First-principles data

Calculations on a Si₂Ge≡Ge• centre near the SiO₂/relaxed Si₀.₅Ge₀.₅(001) interface (0.9 Å into the Si0.5Ge0.5 from interface 1, total charge 0, reaction: Ge• + HF → Ge-F + H) with r2SCAN+rVV10 + transition-state theory with a kT/h prefactor (remark: one path at one site in one model; the released atom ends up bonded, not free; the products have a lower arrangement; not checked against measurements) yield a decadic logarithm of the ZPVE-corrected rate constant of the reverse reaction in s⁻¹ at 125 °C of 2.4 and a decadic logarithm of the ZPVE-corrected rate constant of the reverse reaction in s⁻¹ at 400 °C of 6.9.